Formula; Symmetry; Theory; Result
Cu2BeSnS4; I-4; r2SCAN+rVV10; "modulus of rigidity (G) 37 GPa; Young's modulus 98 GPa"
Ag3CuGa20S32; I-42m; HSE06 hybrid DFT; theoretical band gap 2.3 eV
In4SbAs3; P-43m; DFT (PBEsol); "modulus of rigidity (G) 24 GPa; Young's modulus 63 GPa"
Hf3C2As; P63/mmc; r2SCAN meta-GGA; "mass density 11.99 g/cc; signed distance to the hull of all other phases (positive above) -2 meV per atom; atomisation energy per atom 7.36 eV per atom; density of states at the Fermi level 0.29 per eV per atom"